the reactant complex of the gas-phase protolysis InCl3 + CH3CH2OH → In(CH3CH2O)Cl2 + HCl, singlet by ωB97X-D3(BJ) => d(H–Cl) for the bond formed by the reaction 2.96 Å, Mayer bond order of the new H–Cl bond made by the reaction 0.00
transition state for the gas-phase protolysis reaction WH(O)2Cl + H2 → WH2(O)2 + HCl, singlet pathway by ωB97X-D3(BJ) => r_H–Cl (forming bond) 1.43 Å, Mayer bond index for the forming H-Cl bond 0.61